Computed values

Ni₃WMo₂P₃ [Amm2, no. 38] by DFT-r2SCAN → average nearest-neighbor distance around Mo (CN = 15) 2.761 Å